Simulation summary

Calculations on In (101) on Ta-terminated ε-TaN-type TaN (0001) with r2SCAN+rVV10 yield an ideal work of separation of 3.52 J/m^2, an effective work of adhesion min(W_sep, 2γ_metal) of 1.03 J/m^2, a contact angle θ of 0 ° and a film–substrate separation of 2.08 Å.